[PBEsol + Kubo-Greenwood] Cu (copper) (Fm-3m), manganese atoms randomly occupying copper lattice sites, 2.9 per 100 lattice sites, begun with parallel moments, atoms at rest, averaged over directions (remark: over 15% unsure, as the sampled cells differ; functionals differ widely on it; from only two cells): residual resistivity of one spin channel alone (spin parallel to the starting moments) = 2.2 μΩ cm, residual resistivity of one spin channel alone (spin antiparallel to the starting moments) = 33 μΩ cm